| Formula | Space group | Case | Method | Remark | Result |
|---|---|---|---|---|---|
| TiOF2 (titanyl fluoride) | P4/mmm | - | DFT (LDA) | - | directional harmonic mean hole mass ⟨1/mh*⟩⁻¹ 0.556 m_0 |
| PbSnO2 | - | atomically thin sheet, +3.2% biaxial strain in its plane | WC | - | directional harmonic mean hole mass ⟨1/mh*⟩⁻¹ 2.787 m_0; elastic strain energy 13.94 meV per atom; mean in-plane 2D stress (positive = tensile) 1.692 N/m |
| ordered Ge1.5Si1.5N4 | C2 | -0.5% uniaxial strain along [100] | PBEsol+D3(BJ) | doubtful | directional harmonic mean hole mass ⟨1/mh*⟩⁻¹ 1.380 m_0 |
| Rb2CdSe2O6 | R-3m | - | revTPSS | doubtful | directional harmonic mean hole mass ⟨1/mh*⟩⁻¹ 7.090 m_0 |
| Zr3GeO8 | P-43m | - | LAK | doubtful | directional harmonic mean hole mass ⟨1/mh*⟩⁻¹ 3.026 m_0 |
| CrMoO6 | - | atomically thin sheet, -0.5% biaxial strain in its plane | rSCAN | - | directional harmonic mean hole mass ⟨1/mh*⟩⁻¹ 1.135 m_0 |
| Ag2CO3 (disilver carbonate) | C2/m | - | DFT-PBE | - | directional harmonic mean hole mass ⟨1/mh*⟩⁻¹ 1.383 m_0 |
| BaPO3 | P21/c | +3% uniaxial strain along [100], other dimensions held | DFT-PBE | - | directional harmonic mean hole mass ⟨1/mh*⟩⁻¹ 3.443 m_0; elastic strain energy 3.063 meV per atom; axial stress under uniaxial loading (tensile positive) 1.884 GPa |
| ordered SrZr0.5Ti0.5O3 | Amm2 | - | LDA+U | doubtful | directional harmonic mean hole mass ⟨1/mh*⟩⁻¹ 1.394 m_0 |
| Zn2SnGeO6 | R3 | +1.5% biaxial strain in the (0001) plane | DFT (LDA) | - | directional harmonic mean hole mass ⟨1/mh*⟩⁻¹ 3.452 m_0; average of the two in-plane principal stresses (tension taken as positive) 6.206 GPa |
| PbCdTe2 | P3m1 | at 1 GPa | mBJ | - | directional harmonic mean hole mass ⟨1/mh*⟩⁻¹ 0.458 m_0 |
| ordered Ge0.5Si0.5O2 | P21 | -3.6% biaxial strain in the (100) plane, other dimensions held | TPSS | - | directional harmonic mean hole mass ⟨1/mh*⟩⁻¹ 2.748 m_0 |